First-principles data

| formula | case | functional | shortest Sc-N distance [Å] | Sc-O distance [Å] |
|---|---|---|---|---|
| gaseous Sc(NEtMe)2(OH)⁺ | doublet, rearranged, cation of: bis(ethylmethylamido)(hydroxo)scandium | ωB97X-D3(BJ) | 1.930 | 1.842 |